First-principles data

| Crystal | Space group | System | Functional | Site spin magnetisation (Voronoi-cell integration) [electrons] |
|---|---|---|---|---|
| diamond cubic Si | Fd-3m | B on Si's site next to interstitial Cr, charge 0, spin 5/2, about C3v symmetry, nucleus: Si with 1 B at 2.16 Å, 3 Si at 2.37 to 2.46 Å and 1 Cr at 2.59 Å, 2.59 Å from the atom with the most spin, mean of 3 alike | DD-PBE0 on HSE06 geometries | 0.074 |